HSE06+D3 gives C7H8N4S (P21) (at 1 GPa) a calculated direct band gap of 3.830 eV. MACE-MPA-0 (machine-learned potential) gives rhombohedral Ta3WB3 (No. 160) (+0.75% uniaxial deformation along [0001]) a mean atomic volume of 12.8 Å^3/atom. PBEsol predicts that orthorhombic CoCd2 (No. 70) has an electronic density of states near the Fermi level (within about 0.4 eV) of 0.722 states/eV per atom, a DOS spin polarization near E_F of -44.00 % and a largest atomic spin magnetic moment of 1.174 μ_B. PBEsol+DMFT gives tetragonal SrNi2P2 (No. 139) (-1.2% biaxial strain parallel to (110)) a largest screened d-shell local moment in the paramagnetic phase of 0.057 μ_B, a largest instantaneous d-electron local moment of 0.998 μ_B and an effective mass enhancement of 1.186. mTASK predicts that rhombohedral RbCeS2 (No. 166) (applied [11-20]–[0001] shear of +4.5%) has a largest atomic spin magnetic moment of 0.990 μ_B. r2SCAN predicts that BaCu2O2 (I41/amd) (on the lattice of SrCu2O2) (remark: doubtful) has an electron band mass of 0.34 m₀. PBEsol predicts that orthorhombic Fe3MnPtNi7 (No. 47) has an electronic density of states near the Fermi level (within about 0.4 eV) of 0.925 states/eV per atom, a DOS spin polarization near E_F of -45.82 %, a polycrystalline shear modulus in the Voigt-Reuss-Hill approximation of 101.7 GPa, a Young's modulus (Voigt–Reuss–Hill average) of 262.9 GPa, a largest atomic spin magnetic moment of 3.058 μ_B and a VRH Poisson's ratio of 0.293. HSE06 predicts that cubic LiTiPtGa (No. 216) has a calculated VBM–CBM gap of 1.76 eV.